Calculated properties

[LAK] half-Heusler LuPtBi (space group F-43m) (remark: without LO-TO splitting): highest-frequency Γ mode without LO–TO splitting = 131 1/cm